Computed values

[PBE] Ba3IrMn2O9 (R3m, rhombohedral) (remark: doubtful: it includes the strain energy of another functional's geometry): ΔE_f = -2.05 eV/atom
[SCAN] InGaNAs (R3m, rhombohedral) (remark: doubtful: it includes the strain energy of another functional's geometry): ΔE_f = -0.16 eV/atom
[LDA] LaScAl2O6 (R32, rhombohedral): ΔE_f = -3.66 eV/atom
[PW91] zincblende silicon carbide (remark: doubtful: it includes the strain energy of another functional's geometry): ΔE_f = -0.28 eV/atom [lab value: formation enthalpy = -65.3 kJ/mol, or -0.338 eV/atom (cubic, beta, 298.15 K)]
[MACE-MPA-0 (machine-learned potential)] lanthanum tantalate (LaTaO4) (I-4m2, tetragonal): ΔE_f = -3.33 eV/atom
[LDA] Al3B3N4P2 (Cm, monoclinic): ΔE_f = -0.65 eV/atom
[PET-OMat-S (machine-learned potential)] V2TaMoC4 (C2/m): ΔE_f = -0.36 eV/atom
[PBEsol] Co3Ru2Si10 (I4/mmm, tetragonal): ΔE_f = -0.48 eV/atom
[WC] Cd2HgSeTe2 (P3m1): ΔE_f = -0.31 eV/atom
[PBE] Ti2Cl3I3 (Amm2, orthorhombic) (remark: doubtful: it includes the strain energy of another functional's geometry): ΔE_f = -1.29 eV/atom
[PBEsol] CuAlAs2P2 (C2, monoclinic): ΔE_f = -0.10 eV/atom
[MACE-MPA-0 (machine-learned potential)] V2Se3Te (Pmn2_1, orthorhombic) (remark: doubtful: it includes the strain energy of another functional's geometry): ΔE_f = -0.58 eV/atom
[MACE-MPA-0 (machine-learned potential)] In4Ga3AlN8 (P-4, tetragonal): ΔE_f = -0.32 eV/atom
[PBEsol] ZrMo7Si8 (Pmmm): ΔE_f = -0.17 eV/atom
[PBE+D4] NaCu7O4 (C2/m, monoclinic) (remark: doubtful: it includes the strain energy of another functional's geometry): ΔE_f = -0.42 eV/atom
[r²SCAN] titanium arsenide (TiAs) (P6_3/mmc, hexagonal) (remark: doubtful: it includes the strain energy of another functional's geometry): ΔE_f = -0.97 eV/atom